DFT results

tetragonal GaBP2 [#122]
functional: r²SCAN+rVV10
bulk modulus B: 123 GPa

cubic Nb3Sb2Te5 [#217]
functional: r²SCAN+rVV10
total magnetic moment per atom: 0.0 Bohr magnetons per atom

orthorhombic RaHfS3 [#62]
functional: r²SCAN+rVV10
volume: 25 Å^3/atom

orthorhombic Gd4Au2O9 [#60], (110) slab
functional: DFT (r2SCAN)
γ_surf: 1.2 J/m^2

trigonal ZrSi2N4 [#164], (0001) slab
functional: DFT (r2SCAN)
ionization potential (IP): 6.6 eV

CaLaSnSbO7 [Imma]
functional: hybrid DFT (HSE06)
theoretical band gap: 3.3 eV

tetragonal LaTiN2 [#129], (103) slab
functional: DFT (r2SCAN)
γ_surf: 1.2 J/m^2

W2NiPt3 [Pmm2], neutral Ni vacancy
functional: DFT (r2SCAN)
total magnetic moment change ΔM upon vacancy formation: 0.00 μB

tetragonal NaLi2Sc6W9Mo4 [#123]
functional: DFT (r2SCAN)
formation energy: 0.0 eV atom⁻¹

triclinic Ba15GdMnSc15O40 [#1]
functional: DFT (r2SCAN)
remark: the magnetic order is undecided
largest atomic magnetic moment: 6.85 μB
volume magnetization μ0M: 0.02 T
energy of the lowest non-ferromagnetic order relative to the ferromagnetic state: -1 meV per magnetic atom

orthorhombic ordered Sn0.1Si0.9 [#44]
functional: DFT (r2SCAN)
bulk modulus B: 89 GPa

orthorhombic perovskite SrHfO3 [#62]
functional: DFT (r2SCAN)
hole self-trapping energy: 0.55 eV
STH level depth: 1.61 eV